Compound; Space group; System; measured; Theory; Remark; Calculated band gap [eV]
MoHfTe₂SeS; No. 164; -; -; rev-vdW-DF2; -; 0.00
Sn₇CeO₁₆; No. 14; -; -; HSE06; -; 3.13
PtPdSe₂; No. 47; -; -; HSE06; -; 0.12
Lu2PtC; R-3m; -; -; HSE06; without spin-orbit coupling; 0.00
TaInO₃; No. 99; spin-restricted; -; r2SCANh; -; 2.03
B₂O₃; No. 41; -; B2O3 (amorphous): optical gap = 7.2 eV (UV absorption edge); HSE06; -; 10.47
CdZnO2; Pmc21; -; -; HSE06; -; 1.59
chalcopyrite SnBeN₂; -; -; -; HSE06; -; 2.47
ReAl₃O₈; No. 65; -; -; r2SCAN; -; 1.15
NiSnO3; R-3; -; -; HSE06; -; 3.37
NbNdO₄; No. 13; start: r²SCAN; -; GW (G0W0 from r2SCAN); 4f levels left out; 5.45
half-Heusler CoTiSb; -; -; -; HSE06; -; 1.40